Formula, Space group, System, Functional, Remark, Result
a regular Si-O bond near the interface of SiO2 on Si0.5Ge0.5(001) strained to Si, -, "0.8 Å into the amorphous SiO2 from interface 1, total charge 0, reaction: Si-O + H2 → Si-H + H-O", RPBE + transition-state theory with a kT/h prefactor, one path at one site in one model; not checked against measurements, log10 of the zero-point-corrected forward rate per second (at 125 °C) -27.0; log10 of the zero-point-corrected forward rate per second (at 400 °C) -10.5; log10 of the zero-point-corrected reverse rate per second (at 125 °C) 6.2; log10 of the zero-point-corrected reverse rate per second (at 400 °C) 9.2
Nb4N3, "I4/mmm, #139", "Ir_Nb defect, most stable of the symmetry-inequivalent sites", PBEsol on r2SCAN geometries, not checked against measurements, solution energy (against bulk Ir and bulk Nb) 3.18 eV